Simulation summary

Al3OsMn in P4/mmm, no. 123; DFT (r2SCAN); volume: 13.8 Å³/atom
SiC in R-3, no. 148; DFT (r2SCAN); mass per unit volume: 2.33 g/cc; energy relative to competing phases: 423 meV atom⁻¹; E_coh: 6.02 eV per atom [measured: SiC (phase not stated): density 3.2 g/cm³ (fibre); SiC (β, F-43m): cohesive energy 6.5 eV per atom]
Hf12Mg3YC4N12 in Fmm2, no. 42; DFT (r2SCAN); bulk modulus B: 241 GPa
InMgPbNaSe4 in P2/m, no. 10; DFT (r2SCAN); volume: 24.4 Å³/atom
MnCu2Ge in I4/mmm, no. 139; DFT (r2SCAN); magnetic moment per atom: 0.96 μB per atom [measured: MnCu2Ge (tetragonal): saturation moment per atom 0.71 μB (printed as average moment per Mn atom)]
Lu2Mn2O7 in Fd-3m, (331) surface; r2SCAN+U (remark: may be polar); γ_surf: 1.67 J m⁻²
LaSr2O3 in C2/m, no. 12; r2SCAN+rVV10; bulk modulus B: 108 GPa
Ga2La2PbBaO8 in P21, no. 4; DFT (r2SCAN); mass per unit volume: 6.85 g/cc; energy relative to competing phases: 19 meV atom⁻¹
Ag3YTe3 in R-3, no. 148; r2SCAN+rVV10; magnetic moment per atom: 0.00 μB per atom
MoGa2O6 in P42/mnm, no. 136; DFT (r2SCAN); bulk modulus B: 220 GPa
MoV5Ca2Sr4O18 in P4/mmm, no. 123; DFT (r2SCAN); spectral width of the transparent region above the lowest plasmon frequency: 1.18 eV; width of the spectral range with hyperbolic behavior: 0.18 eV; chroma √(a*² + b*²): 28; lightness L*: 35; colour coordinate a*: 21; CIELAB b*: -17
CuGaSi2AsP3 in P1; r2SCANh; theoretical lowest direct bandgap: 1.56 eV; bandgap calculated with spin–orbit coupling (SOC): 1.51 eV; mass per unit volume: 3.92 g/cc; energy relative to competing phases: 4 meV atom⁻¹
hexagonal SnFe3; DFT (r2SCAN); bulk modulus B: 116 GPa
ZrMgSb in P4/nmm, no. 129, pair: Mg Zr; PET-MAD scaled to r2SCAN, in a cluster expansion on structures that the potential relaxed and DFT didn't; fractional antisite occupancy at 1000 K from a cluster expansion fitted to a machine-learning interatomic potential and scaled to DFT: 0.0 %; ordering energy from an MLIP-based cluster expansion, scaled to DFT: 160 meV atom⁻¹
KNa3Ta4Si8O28 in P1, (100) surface; DFT (r2SCAN) (remark: perhaps lowered by a distortion); γ_surf: 0.96 J m⁻²
Al2BeGeN4 in I-4, no. 82; r2SCAN, of the electrons alone, at long wavelengths; optical birefringence: 0.002; RI: 2.135
SnCdAgLiSe4 in I-4, no. 82, temperature: 300; Boltzmann equation in r2SCAN; directionally averaged lattice thermal conductivity κL at 300 K from the r2SCAN phonon BTE: 1.48 W/mK; lowest principal lattice thermal conductivity at 300 K from the phonon Boltzmann equation with r2SCAN force constants: 1.12 W/mK; κL,max/κL,min at 300 K (r2SCAN, BTE): 1.47; mean relative phonon linewidth at 300 K (r2SCAN): 3.6 %; proportion of κL due to wave-like phonon tunnelling at 300 K (Boltzmann equation, r2SCAN): 6.00 %
CdZnTe2 in P-4m2, carriers: holes; PBEsol, with HSE06's band energies; ρ_acoustic/ρ_total for holes, to the nearest 5%: 5 %; HSE06 valence-band density-of-states mass: 0.38 mₑ
NiBaO3 in Pnma, no. 62, temperature: 300; Boltzmann equation in r2SCAN; directionally averaged lattice thermal conductivity κL at 300 K from the r2SCAN phonon BTE: 15.60 W/mK; smallest principal value of the lattice thermal conductivity tensor at 300 K calculated with the r²SCAN functional: 3.22 W/mK; κL,max/κL,min (r2SCAN, 300 K): 12.5; mean relative phonon linewidth at 300 K (r2SCAN): 1.3 %; proportion of κL due to wave-like phonon tunnelling at 300 K (Boltzmann equation, r2SCAN): 3.20 %
IrTi in P4/mmm, no. 123; DFT (r2SCAN); bulk modulus B: 245 GPa
W3Nb3Rb2O13F5 in Pmm2, no. 25; a learned potential, on a structure that the potential relaxed and DFT didn't; MLIP-relaxed volume (no DFT relaxation): 14.58 Å³/atom; E_f (MLIP energy and geometry, not DFT-relaxed): -2.603 eV per atom; energy relative to competing phases from a machine-learning potential, on a geometry optimized with the potential but not with DFT: 91 meV atom⁻¹
GeSe in P3m1, no. 156; hybrid DFT (HSE06); HSE06 conduction-band complexity factor: 4.6; HSE06 electron effective mass along the lightest direction: 0.26 mₑ; HSE06 conduction-band effective mass in the heavy-mass direction: 0.33 mₑ; minimum same-k energy spacing from the lowest conduction band to the next near the conduction band minimum in HSE06: 2.71 eV; assured Nv*K* for electrons (HSE06): 3.1; assured m*_DOS,e (HSE06): 0.74 mₑ
Nb2CaCN2 in P-3m1, no. 164; DFT (r2SCAN); magnetic moment per atom: 0.00 μB per atom
ZnO in P63mc, no. 186, temperature: 300, grain: 20; Boltzmann equation in PET-OMat, on a structure that the potential relaxed and DFT didn't; average lattice thermal conductivity at 300 K for a grain size of 20 nm (BTE, machine-learning potential): 9.27 W/mK